Task: estimate the RPBE result for Mn on the Sc site at the coincidence interface between Al3Sc(111) and O-terminated α-quartz SiO2(0001) (A = 0.87 nm² per solute, coincidence lattice of 3:4 surface meshes, azimuthal rotation 30°, SiO2 strained by 1.7% and 1.7%) (remark: not checked against measurements; an idealized interface, with no sites tried inside the SiO2; the partner has distorted; a lower structure may exist).
Answer: solute segregation energy to the energetically preferred site from a substitutional site in bulk Al3Sc (negative if bound) -0.37 eV

Q: What does RPBE on rescaled r²SCAN geometries give for interstitial B (B_{i}) in cubic W in Im-3m, #229 (minimum-energy position, CN = 6 (B–W), via dissociation of B2H6 into dissolved B and free H2) (remark: the same calculation in r2SCAN missed its lab check on heats of solution)?
A: The solution energy without ZPE correction is 2.17 eV and the heat of solution with the ZPE correction calculated in r2SCAN is 1.88 eV.

Task: estimate the ωB97M-V//r²SCAN+rVV10 result for the reaction Zr* + F* + HNMe2(g) → Zr(NMe2)* + HF(g) at a top Zr atom (originally bonded to 6 F) on β-ZrF4 (100) facet (1.54 nm² supercell) (remark: not checked against measurements).
Answer: ΔE_uptake of the ligand 0.66 eV

Q: What does DFT-PBEsol give for P42/nmc tetragonal ZrO2 containing 12.5% aluminum and 12.5% tantalum on the metal sites (no applied stress, one SQS realization with cell contents Zr24Al4Ta4O64) (remark: the same calculation in r2SCAN+rVV10 missed its lab check; the tetragonal cell is distorted, and is tetragonal only on average)?
A: The ΔE vs. Pca2_1 is -17.7 meV per formula unit.

Q: What does detailed balance with unit sticking on optB88-vdW//rev-vdW-DF2 give for CH3CH2CH2CH3 on Al-terminated γ-TiAl(110) (remark: the same calculation in rev-vdW-DF2 missed its lab check on binding energies)?
A: The base-10 logarithm of the desorption rate constant in s⁻¹ at 200 °C is 11.4, the base-10 logarithm of the desorption rate constant in s⁻¹ at 300 °C is 12.0 and the base-10 logarithm of the desorption rate constant in s⁻¹ at 400 °C is 12.4.

Q: What does transition-state theory on r²SCAN+rVV10 give for triisobutylaluminium adsorbed on bare Mo(110) (1.54 nm² cell)?
A: The Arrhenius E_des for intact molecular desorption at 250 °C is 3.09 eV, the log10 of the pre-exponential factor for molecular desorption in s⁻¹ at 250 °C is 20.8, the lg(k_des/s⁻¹), molecular desorption, T = 150 °C is -16.1, the lg(k_des/s⁻¹), molecular desorption, T = 250 °C is -9.0, the lg(k_des/s⁻¹), molecular desorption, T = 350 °C is -4.3 and the lg(k_des/s⁻¹), molecular desorption, T = 450 °C is -0.8.

Task: estimate the DFT-r2SCAN result for interstitial O at the metastable form of the coincidence interface of C54 TiSi2(001) with N-terminated TiN(111) (most stable site, one solute atom per 1.38 nm², matched at 7:19 surface cells, rotated by 4.2°, TiN strained by -3.1% and -3.6%, with a the shortest axis and c the longest) (remark: an idealized interface, with no sites tried inside the TiN; the clean interface may be only metastable).
Answer: minimum O-Si distance from the solute 1.70 Å, minimum O-Ti distance from the solute 2.21 Å, QTAIM charge of the O solute -1.68 e and V_Voronoi of the O solute 11.9 Å^3

Task: estimate the PBEsol ΔSCF on r²SCAN geometries result for an N atom (bonded to 6 Ta at 2.12 to 2.40 Å; 2.2 Å into the electrode from the electrode's outer plane) in a stack of monoclinic HfO2(001) between TaN(001) electrodes (remark: atoms' shifts narrowly missed their lab check; one small model of the interface; the stack has a lower, rebuilt form).
Answer: N 1s XPS peak position in binding energy (E_F = 0, calibrated to one measured peak) 398.35 eV, E_B(N 1s) − mean E_B(N 1s, electrode interior) 0.34 eV, initial-state (IS) term of the N 1s core-level shift (CLS) with the mean line inside the electrode set to zero 0.28 eV and final-state (screening) contribution to the N 1s binding-energy shift, referenced to the electrode-interior average 0.06 eV

Q: What does r²SCAN+rVV10 give for polar orthorhombic (Pca21) Hf0.5Zr0.5O2 with Sr on 3.12% of the cation sites and compensating vacancies on 1.56% of the O sites ((111) film at -3% biaxial strain, one quasi-random Zr16Hf15SrO63 cell, single domain, axis 1 the long one and 3 along the polarization as counted from fluorite) (remark: not checked against measurements)?
A: The piezoelectric strain coefficient d33,f of a clamped thin film, normal to the film plane is -5.30 pm/V.

Q: What does ωB97M-V//ωB97X-D3(BJ) give for the reaction SnCl2(OH)2⁺(g) → SnCl(OH)2(g) + Cl⁺(g) (remark: not checked against measurements)?
A: The 0 K dissociation energy is 5.76 eV.

Q: What does r²SCAN+rVV10 give for the ligand transfer F* + SiHCl(CH3)2 → Cl* + SiHF(CH3)2, which hands Cl to a top Zr atom (originally bonded to 5 F and 3 O) on ZrO2(-111) (monoclinic, fluorinated surface, 18.0 F/nm²) (1.33 nm² supercell) (remark: the ligand ends on another atom; the starting site has a lower form; the surface is metastable, as it has a lower form)?
A: The Cl-Zr distance in the product between the atoms that were meant to bond is 4.32 Å.

Task: estimate the HSE06 (partly with r²SCAN force constants) + T-matrix result for an Al atom occupying a C lattice site (Al_{C}) in β-SiC (charge state +1, 2 unpaired electrons) (remark: not checked against measurements; the defect's scattering is probably a little low; a weak resonance can come from the cell's size; leaves out scattering by the defect's spin or reorientation; rough, as its electronic state depends on the k-points).
Answer: resonance frequency for phonon scattering 4.8 THz

Q: What does r²SCAN molecular dynamics give for a lattice Si atom given an initial recoil energy in cubic ordered Si0.5Ge0.5 in F-43m, #216 (primary knock-on atom with 4 bonds to Ge, initial velocity along [0.34 0.92 -1], 49° from head-on with a bonded neighbor, aimed 1.0 Å wide of the Si atom 3.8 Å ahead, 144-atom system at 0 K) (remark: not checked against measurements)?
A: The total formation energy of the relaxed defects left by a recoil of 10.9 eV is 7.02 eV and the total formation energy of the relaxed defects left by a recoil of 11.9 eV is 7.02 eV.

Q: What does HSE06 on r²SCAN geometries give for an O atom (bonded to 1 In and 3 Zn; 3.73 Å from the defect) at an O vacancy holding two H (charge +2; as one H on metal and a hydroxyl; the missing O was bonded to 2 In and 2 Zn; nearest metals In at 2.2 Å, In at 2.6 Å, Zn at 2.7 Å, Zn at 3.0 Å and In at 3.8 Å) in amorphous In-Ga-Zn oxide (In:Ga:Zn = 2:1:2) (remark: such values missed their lab check; a learned potential made the glass; the structure isn't a minimum in HSE06; the sign means little, as η is near 1)?
A: The ¹⁷O quadrupolar coupling constant C_Q is -1.90 MHz.

Q: What does transition-state theory on rev-vdW-DF2//r²SCAN+rVV10 give for the reaction [C5H7O2]* + Hf(MeCp)2Me(OMe) → Me* + [C5H7O2]Hf(MeCp)2(OMe)* (Hf(MeCp)2Me(OMe) = methoxo(methyl)bis(methylcyclopentadienyl)hafnium) at a full inhibitor layer of acetylacetone (enol) (bound by Hacac + OH* → C5H7O2* + H2O; 3.3 per nm²) on a-HfO2 (6.7 OH/nm²) (10 Pa gas pressure, 1.19 nm² cell) (remark: not checked against measurements; a product has no bond to the surface, and might desorb; an unconfirmed saddle; one patch of a glass that a learned potential made; the product can fall back, so it assumes a further step that takes 1 s; with estimated vibrations)?
A: The log10 of the net turnover frequency in s⁻¹ at 150 °C, neglecting competing reactions is -22.8, the log10 of the net turnover frequency in s⁻¹ at 250 °C, neglecting competing reactions is -19.3 and the log10 of the net turnover frequency in s⁻¹ at 350 °C, neglecting competing reactions is -18.1.

Task: estimate the ωB97M-V//ωB97X-D3(BJ) result for the gas-phase dissociative ionization e⁻ + SiMe2(SH) → SiMe2⁺ + SH + 2 e⁻ (remark: not checked against measurements).
Answer: thermodynamic threshold energy at 0 K 10.49 eV

Task: estimate the PBE0-D3(BJ)//ωB97X-D3(BJ) result for dissociative electron capture by gaseous TaBr5 to give TaBr4 + Br⁻ (remark: not checked against measurements).
Answer: thermodynamic threshold energy at 0 K -0.38 eV

Task: estimate the transition-state theory with Eckart tunneling on r²SCAN-D4//ωB97X-D3(BJ) result for the gas-phase reaction Si(OCH3)3(CH2CH2CH3) + SiH3NHSiH3 → Si(OCH3)2(N(SiH3)2)(CH2CH2CH3) + CH3OH (second reactant: a molecular model of an imide bridge; surface modeled: silicon nitride) (remark: not checked against measurements).
Answer: log10 k_HPL at 100 °C (k in cm³/molecule/s) -34.8, log10 k_HPL at 200 °C (k in cm³/molecule/s) -31.1, log10 k_HPL at 300 °C (k in cm³/molecule/s) -28.6 and log10 k_HPL at 400 °C (k in cm³/molecule/s) -26.8

Task: estimate the DFT-HSE06 result for a N atom occupying an O lattice site (N_{O}) in orthorhombic ordered Hf0.5Zr0.5O2 in Cmmm, #65 (4g site coordinated to 1 Hf and 2 Zr atoms, average bond length 2.10 Å, assuming pure elemental reservoirs) (remark: not checked against measurements).
Answer: formation energy with the Fermi level at midgap 4.70 eV, favored charge state for the Fermi level at the gap center -1 e, ΔE_f(q = 0) with the Fermi energy at the VBM 5.50 eV and ΔE_f(q = -1) with the Fermi energy at the VBM 7.36 eV

Q: What does DFT-r2SCAN give for a Ga atom (bonded to 4 O; 3.42 Å from the defect) at an O vacancy holding two H (charge +2; as one H on metal and a hydroxyl; the missing O was bonded to 2 In, 1 Ga and 1 Zn; nearest metals Zn at 2.0 Å, Ga at 2.1 Å, In at 2.5 Å, In at 2.9 Å and Ga at 3.2 Å) in amorphous 1:2:1 indium-gallium-zinc oxide (remark: not checked against measurements; a learned potential made the glass; without the cell's charged background, about 0.2 eV higher per unit of positive charge; with the core hole its sign may differ)?
A: The initial-state Ga 1s core-level binding energy shift relative to the Ga average in the defect-free film is 0.19 eV and the initial-state contribution to the Ga 1s binding energy shift, referenced to the same atom with no defect present is 0.00 eV.

Task: estimate the RPBE result for a pair made of the vacancy and a substitutional Si dopant (v_{Rh}–Si_{Rh}) in Rh (most stable configuration on the diffusion path) (remark: the same calculation in PBEsol missed its lab check).
Answer: lowest eigenvalue of the elastic dipole tensor (positive for lattice expansion) -11.3 eV, intermediate eigenvalue of the elastic dipole tensor (positive for lattice expansion) -9.6 eV and largest eigenvalue of the defect force-dipole tensor (positive when the defect expands the lattice) -9.2 eV

Task: estimate the DFT-PBEsol result for Al-doped rutile TiO2 with 2 Al replacing Ti and 1 O vacancy per 8 formula units (most stable configuration found, (110)-oriented film, +1% in-plane biaxial strain, Cm symmetry) (remark: not checked against measurements).
Answer: lowest Γ-point optical phonon frequency (23-atom cell, no LO-TO splitting) 61 cm^-1 and highest Γ-point optical phonon frequency (23-atom cell, without LO-TO splitting) 844 cm^-1

Q: What does DFT-r2SCAN give for one O atom captured by the Ti monovacancy in cubic TiN in Fm-3m, #225 (O adjacent to 3 Ti and 4 N)?
A: The lowest of the three local vibrational mode energies of O (host atoms fixed) is 61 meV, the O vibrational energy ħω (middle of three modes, frozen host lattice) is 77 meV and the highest O vibrational frequency ħω in the rigid-lattice approximation is 77 meV.

Task: estimate the r²SCAN+rVV10 result for pyridine adsorbed on hydroxylated hexagonal La2O3(0001), with 10.0 OH per nm² (coverage 0.83 per nm², intact) (remark: not checked against measurements; one of several forms of this termination; the surface is metastable, as it has a lower form).
Answer: ΔE_ads (negative means binding) -0.74 eV